## CaBiVO₅ in Pbca, (010) surface plane, O termination above Ca, from the bulk band edges
r²SCAN results
ionization energy: 6.4 eV

## Cd₃BeTe₄ in P4̄3m, (110) surface plane, CdBeTe₂ termination above Te, from the bulk band edges
HSE06 results
ionization energy: 5.8 eV

## CsNbB₂O₆ in Pmn2₁, (110) surface plane, half a plane of O termination above B, half a plane of O and O, from the bulk band edges
r²SCAN results
ionization energy: 6.1 eV

## Ca₅P₃F in P6₃/mcm, (0001) surface plane, half a plane of Ca₂F termination above Ca₃P₃, from the bulk band edges
HSE06 results
ionization energy: 2.2 eV

## Ge4SeS3 in Pm, (001) surface, ending in S over Ge, Ge, S and S, from the bulk band edges
r2SCAN+rVV10 results
ionization energy: 5.1 eV

## CaZn2As2 in P-3m1, (10-11) surface, ending in Zn over As, from the bulk band edges
r²SCAN results
ionization energy: 3.9 eV

## Sr₆HfO₈ in Fm3̄m, (100) surface plane, O termination above Sr₄O₂, from the bulk band edges
r²SCAN results
ionization energy: 4.2 eV

## vanadyl arsenate (VO(AsO₄)) in Pnma, (001) surface plane, 2 O (out of VO₂) termination above V (out of VO₂), O, As, 4 O, As, O, VO₂ and VO₂, from the bulk band edges
HSE06 results
ionization energy: 8.8 eV